## GaN(0001):OH/H₂O (3:1 over the surface Ga atoms), reaction O-H* + SiH3(NiPr2) → O-SiH3* + HNiPr2 (first ligand exchange), lateral cell area of 1.05 nm²
r2SCAN+rVV10 results
remark: this method missed its lab check on barriers; other bonds change too; the polar slab has an unscreened field
barrier height with respect to an intermediate: 0.24 eV
energy of the transition state above the separated reactants: -0.33 eV
energy barrier of the reverse surface reaction, from adsorbed products: 0.72 eV
overall reaction barrier, maximum energy rise from any state to a subsequent state, including product desorption: 0.46 eV

## bixbyite O₃Sc₂, O monovacancy adjacent to F replacing O, q = -3
r2SCAN results
remark: such values missed their lab check, which had only other elements
initial-state ΔBE(Sc 2p) vs. defect-free crystal (single atom at r = 3.7 Å from defect center): -1.31 eV
initial-state ΔBE(Sc 2p) vs. defect-free crystal (single atom at r = 4.1 Å from defect center): -1.12 eV
initial-state ΔBE(Sc 2p) vs. defect-free crystal (single atom at r = 4.4 Å from defect center): -1.27 eV
initial-state ΔBE(Sc 2p) vs. defect-free crystal (single atom at r = 4.6 Å from defect center): -1.13 eV
initial-state ΔBE(Sc 2p) vs. defect-free crystal (single atom at r = 5.4 Å from defect center): -1.16 eV

## (010) YF₃ with one additional YF₃ unit, reaction Y(CH3)* + F* + CH4(g) → Y(CH3)2* + HF(g) at the added Y atom (originally bonded to 6 F), A = 1.66 nm² per surface cell
RPBE//r2SCAN+rVV10 results
remark: not checked against measurements
ΔE_uptake of the ligand: 3.18 eV

## AlCu₃ (Pmmn), free-standing 1.26 nm thick (100) film, a shorter than b, 6 atomic layers, 300 K, current along [001]
RPBE on rescaled r2SCAN geometries results
remark: not checked against measurements
Sharvin conductance per width GSh/W at a Fermi-level offset of -0.2 eV: 12.7 G₀/nm
Sharvin conductance per width GSh/W at a Fermi-level offset of -0.1 eV: 12.9 G₀/nm
Sharvin conductance per width GSh/W at a Fermi-level offset of +0.1 eV: 13.7 G₀/nm
Sharvin conductance per width GSh/W at a Fermi-level offset of +0.2 eV: 13.8 G₀/nm

## solid Ga3(CH2SiMe3)6(N3)3 (CH2SiMe3 has SMILES C[Si](C)(C)[CH2-]), 2 formula units per primitive cell of the P-1 molecular crystal
rev-vdW-DF2 results
⟨Ga–N⟩: 2.089 Å
⟨Ga–C⟩: 1.961 Å
minimum intermolecular C–H distance: 2.74 Å
minimum intermolecular H–H distance: 2.20 Å
minimum intermolecular N–H distance: 2.83 Å

## hydroxylated (001) surface of monoclinic ZrO₂ with 7.5 bridging OH groups per nm², O atom (in C5H7O2; bonded to C; accepting 2 H bonds from O) of reacted acetylacetone (enol) (split into C5H7O2 (on Zr) and H (on O)), surface concentration Γ = 0.93 nm⁻²
r2SCAN ΔSCF on r2SCAN+rVV10 geometries results
remark: not checked against measurements; other products may be lower
O 1s XPS chemical shift from O bound to C in gas-phase acetylacetone (Hacac): -1.16 eV
initial-state part of the O 1s shift (relative to O bonded to C in gaseous Hacac): 0.12 eV
ΔBE_fs(O 1s) relative to O bonded to C in gas-phase Hacac: -1.28 eV

## α-cristobalite SiO2(101) with 4.9 single silanols per nm², band of the antisymmetric C-H stretch of CH2 bonded to two C (one mode per cell) at the reacting site before the step O-Ru(EtCp)* + N2H4 → O-Ru(NHNH2)* + EtCpH (earlier: Ru(EtCp)(dmpd) binds at O-H and loses dmpd as Hdmpd; dmpd = 2,4-dimethylpentadienyl), 1.6 nm² cell
PBEsol results
remark: not checked against measurements; another conformer than in r2SCAN+rVV10; rough, from few k-points
sum of the two in-plane components of the infrared intensity per cell: 4.2 km/mol

## C54 TiSi₂(001)/bcc Ta(110) coincidence interface with Al at a substitutional Si site, substituting for Si 3.3 Å from the interface plane, one solute atom per 1.18 nm², matched at 6:15 surface cells, rotated by 10.7°, Ta strained by 1.6% and 0.2%, with a the shortest axis and c the longest
r2SCAN results
remark: not checked against measurements; an idealized interface, with no sites tried inside the Ta
impurity segregation energy with respect to a substitutional lattice site in bulk TiSi₂ (negative if bound): -0.26 eV